First-principles data

Mg$_4$HgZn$_3$Te$_8$ [P$\bar{4}$], wavelength: 355, thickness: 2000, diameter: 80, bias: 5, gap: HSE06, bands: semilocal by a photodiode's simulation (drift-diffusion, with HSE06's gap and AMSET on r2SCAN's bands) → photodiode bandwidth 7.38 GHz, quantum efficiency at 355 nm 100 %, bandwidth-efficiency product 7.38 GHz, saturation current density 419.8 A/cm²
CaAg$_5$ [P6/mmm] by DFT (r2SCAN) → phonon-limited resistivity at 300 K along the best direction in r2SCAN 4.57 μΩ cm, ratio of the highest to the lowest resistivity by direction in r2SCAN 2.20, phonon-limited resistivity at 77 K by Ziman's formula in r2SCAN 1.58 μΩ cm, rise of the phonon-limited resistivity with temperature at 300 K in r2SCAN 0.342 % per K, Drude lifetime of the electrons at 300 K in r2SCAN 14.5 fs, plasma energy in r2SCAN 6.85 eV
Ca$_3$La$_4$Si$_4$S$_5$ [R$\bar{3}$m] by DFT (r2SCAN) → bulk modulus 72 GPa
PtAg [P-6m2] by DFT (r2SCAN) → density 15.66 g/cm³, energy above competing phases 11 meV/atom, cohesive energy 4.35 eV/atom, states at Fermi level 0.39 per eV per atom